Calculated properties

With DFT (r2SCAN), we obtain for Sr2ScAu4Ga3 (space group P-4m2) a mean Bader atomic volume of strontium of 19.2 Å^3, a mean Bader atomic volume of scandium of 12.8 Å^3, a mean Bader atomic volume of gold of 28.8 Å^3 and a mean Bader atomic volume of gallium of 18.2 Å^3.
With r2SCAN+rVV10, we obtain for C8H8DyNO9 (space group P-1) a mean Bader atomic volume of nitrogen of 13.4 Å^3, a mean Bader atomic volume of hydrogen of 3.6 Å^3, a mean Bader atomic volume of dysprosium of 12.8 Å^3, a mean Bader atomic volume of carbon of 7.8 Å^3 and a mean Bader atomic volume of oxygen of 16.2 Å^3.
With r2SCAN+U, we obtain for LiMn2(PO4)3 (space group P-1) a mean Bader atomic volume of lithium of 3.2 Å^3, a mean Bader atomic volume of manganese of 6.5 Å^3, a mean Bader atomic volume of phosphorus of 2.8 Å^3 and a mean Bader atomic volume of oxygen of 14.6 Å^3.
With r2SCAN+rVV10, we obtain for H2SeO3 (space group P2_12_12_1) a mean Bader atomic volume of hydrogen of 1.5 Å^3, a mean Bader atomic volume of selenium of 14.5 Å^3 and a mean Bader atomic volume of oxygen of 16.0 Å^3.
Calculations on dysprosium tungstate (space group C2/c) with DFT (r2SCAN) yield a mean Bader atomic volume of dysprosium of 13.1 Å^3, a mean Bader atomic volume of tungsten of 9.8 Å^3 and a mean Bader atomic volume of oxygen of 14.2 Å^3.
Calculations on LaSc4Al5 (space group P4/mmm) with DFT (r2SCAN) yield a mean Bader atomic volume of lanthanum of 24.4 Å^3, a mean Bader atomic volume of scandium of 12.8 Å^3 and a mean Bader atomic volume of aluminum of 26.4 Å^3.
Calculations on C12H9Br2O4P (space group Pc) with r2SCAN+rVV10 yield a mean Bader atomic volume of carbon of 10.8 Å^3, a mean Bader atomic volume of hydrogen of 5.9 Å^3, a mean Bader atomic volume of phosphorus of 2.9 Å^3, a mean Bader atomic volume of oxygen of 16.2 Å^3 and a mean Bader atomic volume of bromine of 36.5 Å^3.
Calculations on C15H16N2O3S (space group P-1) with r2SCAN+rVV10 yield a mean Bader atomic volume of carbon of 10.3 Å^3, a mean Bader atomic volume of hydrogen of 6.2 Å^3, a mean Bader atomic volume of oxygen of 17.6 Å^3, a mean Bader atomic volume of nitrogen of 13.4 Å^3 and a mean Bader atomic volume of sulfur of 5.5 Å^3.
With DFT (r2SCAN), we obtain for CaIn5 (space group Immm) a mean Bader atomic volume of calcium of 15.1 Å^3 and a mean Bader atomic volume of indium of 28.3 Å^3.
With r2SCAN+U, we obtain for CaPuO2Br (space group P2_1/m) a mean Bader atomic volume of calcium of 13.6 Å^3, a mean Bader atomic volume of plutonium of 21.2 Å^3, a mean Bader atomic volume of oxygen of 15.7 Å^3 and a mean Bader atomic volume of bromine of 41.6 Å^3.
Calculations on Rb3CeAc2Se6 (space group C2/m) with r2SCAN+rVV10 yield a mean Bader atomic volume of rubidium of 29.5 Å^3, a mean Bader atomic volume of cerium of 21.9 Å^3, a mean Bader atomic volume of actinium of 26.2 Å^3 and a mean Bader atomic volume of selenium of 42.7 Å^3.
With DFT (r2SCAN), we obtain for Y2Pt2O7 (space group Fd-3m) a mean Bader atomic volume of yttrium of 12.0 Å^3, a mean Bader atomic volume of platinum of 13.1 Å^3 and a mean Bader atomic volume of oxygen of 11.7 Å^3.